| Compound | Space group | Theory | Result |
|---|---|---|---|
| MgPt3Cu2 | Cmmm, no. 65 | r2SCAN | ⟨ε2^inter⟩ (800–2500 nm) 34 |
| PbNiF6 | R-3, no. 148 | r2SCAN+U | EFG tensor eigenvalue Vzz for F 15.5 ×10²¹ V/m²; electric field gradient asymmetry η at the fluorine nucleus 0.28 |
| Zr3PdC | Cmcm | r2SCAN | wavelength of the reflectance dip 400 nm; dip reflectance 36 % |
| Bi3GaS6 | Cmc21, no. 36 | r2SCAN+rVV10 | EFG tensor eigenvalue Vzz for Ga -3.47 ×10²¹ V/m²; electric field gradient asymmetry η at the gallium nucleus 0.03; Ga quadrupolar coupling magnitude 14.4 MHz; highest Ga NQR frequency 7.18 MHz |
| Hf3Pt12Ga | P4/mmm | r2SCAN | interband ε2 at 3 eV 24; interband ε2 at 5 eV 11 |
| Ho5Pt3 | P63/mcm, no. 193 | r2SCAN | density of electronic states at εF 0.83 per eV per atom |
| MnFe5Al6 | Cmmm, no. 65 | r2SCAN | shortest Fe–Fe distance 2.61 Å; distance between the nearest iron and aluminum atoms 2.62 Å; distance between the nearest manganese and aluminum atoms 2.63 Å |
| La2CoCuGa | P21/m, no. 11 | r2SCAN | ρ × λ (worst axis) 50.5 ×10⁻¹⁶ Ω m² |
| Ca3Pt4Si4 | Immm | r2SCAN | single-crystal elastic constant C11 192 GPa; single-crystal elastic constant C12 59.2 GPa; single-crystal elastic constant C13 116 GPa; single-crystal elastic constant C22 127 GPa; single-crystal elastic constant C23 86.3 GPa; single-crystal elastic constant C33 211 GPa |
| SrCoRhO6 | P1, no. 1 | r2SCAN+U | modulus of elasticity in shear 45.1 GPa; elastic modulus 119 GPa; Poisson's ratio ν 0.32; density 4.90 g/cm3; modulus of hydrostatic compression 103 GPa; A^U 0.99 |
| Ta4WIr5 | P4/mmm, no. 123 | r2SCAN | interband ε2 at 0.5 eV 31; interband ε2 at 0.75 eV 20; interband ε2 at 1 eV 10; interband ε2 at 1.25 eV 7.2; interband ε2 at 1.5 eV 7.0; interband ε2 at 2 eV 17 |
| Rb3KU2Te6 | C2/m | r2SCAN+rVV10 | electron effective mass m* 9.00 m₀ |
| RuIrGaAl | F-43m, no. 216 | r2SCAN | volume per atom 13 Å³ per atom |
| Y3Ni2Ge2 | Immm, no. 71 | r2SCAN | Ge quadrupolar coupling magnitude 16.7 MHz; highest Ge NQR frequency 2.69 MHz |
| La4PdGe3 | Pmm2 | HSE06 | calculated band gap Eg 0.0 eV |
| V3ZnN | Cmcm | r2SCAN | mean atoms-in-molecules (AIM) charge on V 0.91 e; mean atoms-in-molecules (AIM) charge on Zn -0.94 e; mean atoms-in-molecules (AIM) charge on N -1.79 e |
| MnGa2Se3S | P1, no. 1 | r2SCAN | density of states effective mass for electrons 0.58 m₀; conduction-band effective DOS at 300 K 1.1e+19 cm^-3; separation between the lowest conduction band and the next one of the same spin 0.09 eV; hole effective mass 1.6 m₀; valence-band density-of-states effective mass 2.5 m₀; effective density of states in the valence band at 300 K 9.8e+19 cm^-3 |
| Y3AlVS7 | P63, no. 173 | r2SCAN | maximum spin moment within an atomic sphere 2.18 Bohr magnetons; mean spin-splitting energy over the uppermost 1 eV of the occupied bands 0.006 eV; splitting between spin-up and spin-down bands averaged over the bottom 1 eV of empty states 0.025 eV; energy change from the most favourable altermagnetic order to the most favourable competing order 0.0 meV per magnetic atom |
| Ga2TeSe4 | I4/m, no. 87 | r2SCAN+rVV10 | modulus of elasticity in shear 24.4 GPa; elastic modulus 56.4 GPa; Poisson's ratio ν 0.16; density 5.36 g/cm3; modulus of hydrostatic compression 25.7 GPa; A^U 0.45 |
| Ca2FeNb2O8 | C2/c | r2SCAN+U | density of states effective mass for electrons 5.1 m₀; conduction-band effective DOS at 300 K 2.9e+20 cm^-3; separation between the lowest conduction band and the next one of the same spin 0.00 eV; E_CBM(opposite spin) − E_CBM 0.13 eV; hole effective mass 27 m₀; valence-band density-of-states effective mass 9.1 m₀ |
| La2MnGe3 | Pmm2, no. 25 | r2SCAN | single-crystal elastic constant C11 110 GPa; single-crystal elastic constant C12 37.4 GPa; single-crystal elastic constant C13 36.3 GPa; single-crystal elastic constant C22 122 GPa; single-crystal elastic constant C23 60.4 GPa; single-crystal elastic constant C33 148 GPa |
| AgScSnTe3 | Cmcm | r2SCAN+rVV10 | density of states effective mass for electrons 0.78 m₀; conduction-band effective DOS at 300 K 1.7e+19 cm^-3; energy difference between the first and second conduction bands 0.50 eV; hole effective mass 0.41 m₀; valence-band density-of-states effective mass 0.89 m₀; effective density of states in the valence band at 300 K 2.1e+19 cm^-3 |
| K3Ce2HfS6 | C2/m | r2SCAN+rVV10 | distance between the nearest hafnium and sulfur atoms 2.61 Å; distance between the nearest cerium and sulfur atoms 2.86 Å; distance between the nearest potassium and sulfur atoms 3.10 Å |
| La5Y2In | Fmm2 | r2SCAN | formation energy -0.2 eV per atom |
| LaPt2GaAl | P4/nmm | r2SCAN | interband ε2 at 0.5 eV 75; interband ε2 at 0.75 eV 59; interband ε2 at 1 eV 37; interband ε2 at 1.25 eV 24; interband ε2 at 1.5 eV 19; interband ε2 at 2 eV 12 |
| Ba3V2S8 | R-3m | r2SCAN+rVV10 | modulus of elasticity in shear 19.5 GPa; elastic modulus 51.0 GPa; Poisson's ratio ν 0.31; density 3.82 g/cm3; modulus of hydrostatic compression 43.9 GPa; A^U 0.36 |
| RbLiGe2Cl6 | C2/c | r2SCAN+rVV10 | calculated band gap Eg 4.0 eV |
| C15H13NO | Cc, no. 9 | r2SCAN+rVV10 | bulk elastic modulus 13 GPa |
| post-aragonite strontium carbonate | - | r2SCAN | C 2p electron count per atom (filled states) 1.4; occupied C 2p band centre relative to the VBM -6.16 eV; O 2p electron count per atom (filled states) 4.9; occupied O 2p band centre relative to the VBM -3.22 eV |
| NbMoRhPt | Pmmm, no. 47 | r2SCAN | CIELAB lightness L* 84; CIELAB a* -2; CIE 1976 b* coordinate 2; CIELAB chroma C* 3 |
| BaCdV2O7 | Pnma, no. 62 | r2SCAN | ΔE_hull 2 meV atom⁻¹; atomization energy per atom 5.55 eV per atom; density 4.72 g/cm3 |
| Rb4Ac3BiS8 | R-3m | r2SCAN+rVV10 | me* (∥ ab) 0.55 m₀; effective mass of electrons along the crystallographic c axis 0.89 m₀ |